With HSE06 hybrid DFT, we obtain for ZnAu2GeS4 in P-4, no. 81 (temperature: 300) a component of the lattice thermal conductivity tensor along c at 300 K (DFT-HSE06, BTE) of 6.58 W m⁻¹ K⁻¹.

With an independent-particle absorption spectrum (r²SCAN, shifted to HSE06's gap), we obtain for Ga3BN4 in Cm, no. 8 a calculated absorption onset relative to the band gap of 0.08 eV, a birefringence at 589 nm of 0.042 and a refractive index n (λ = 589 nm) of 2.28.